DFT results

Q: What does HSE06 on r2SCAN geometries give for an In atom (bonded to 5 O; 3.18 Å from the defect) at an O vacancy holding two H (charge 0; as two H on metals; the missing O was bonded to 2 In and 1 Ga; nearest metals Ga at 1.8 Å, In at 2.3 Å, Zn at 2.8 Å, In at 2.9 Å and Zn at 3.5 Å) in amorphous InGaZnO4 (cooled at 270 K/ps) (remark: such values missed their lab check, which had only other elements; a learned potential made the glass; includes a lasting rearrangement of the glass)?
A: The ¹¹⁵In quadrupolar coupling constant C_Q is 172 MHz.